First-principles data

Formula	Case	Theory	Remark	Reactive adsorption energy from the gas (negative if exothermic) [eV]
InCl3 adsorbed on Si0.5Ge0.5(100)-(2×1), with one H on each dimer atom	coverage 0.82 per nm², reacted: its In on 1 Ge, 1 of its Cl on 1 Si, inserted into a surface bond, and in the surface 1 Ge-Si bond opened	HSE06-D3//r²SCAN+rVV10	not checked against measurements; one random arrangement of the alloy; counts from the monomer, though the vapour can be largely dimers; other products may be lower	-1.31